Calculated properties

Compound, Symmetry, Case, Method, Result
tungsten digermanide (WGe₂), I4/mmm, -, optB88-vdW, cell volume per atom 15.9 Å^3/atom
Ti₄RuAg, P4/mmm, -, LDA, enthalpy of formation -0.30 eV per atom
Ga₂Al₂B₂Sb₃P₃, C2, -, GGA-PBEsol, K0 81 GPa
W₃Fe₅, P4/mmm, under 4.5 GPa, MACE-MPA-0 (machine-learned potential), frequency of the lowest Γ-point optical mode (negative values denote imaginary frequencies) 68.11 cm^-1
Ga₂GeSe, I4̄2d, constrained to the Ga₂GeS lattice, HSE, calculated Eg^dir 1.677 eV
TiHfNiAu, P4mm, -, r²SCAN, room-temperature resistivity 20.6 μΩ-cm
ordered K₀.₇₅Rb₀.₂₅MgBi, I4mm, -, PET-MAD-S 1.6 (machine-learned potential), K0 21 GPa
Ni₈Ga, I4/mmm, -, r²SCAN+rVV10, cell volume per atom 10.6 Å^3/atom
K₂SrOsO₆, Fm3̄m, -, SevenNet-l3i5+D3(BJ) (machine-learned potential), "speed of sound (longitudinal, polycrystalline) 4.958 km s⁻¹; transverse wave speed cT in a polycrystalline solid 2.614 km s⁻¹; Debye temperature from elastic wave velocities 345.0 K"
RbIF2, P63/mmc, on the lattice of CsIF2, DD-r²SCANH+SOC, calculated Eg^dir 6.128 eV
orthorhombic cesium lead bromide, -, +1.6% uniaxial deformation along [001], LDA, strain energy per atom 0.685 meV atom⁻¹; σ_uniaxial (tensile > 0) 0.396 GPa
Cu₃Si₂, R3̄m, -, AM05, cell volume per atom 12.1 Å^3/atom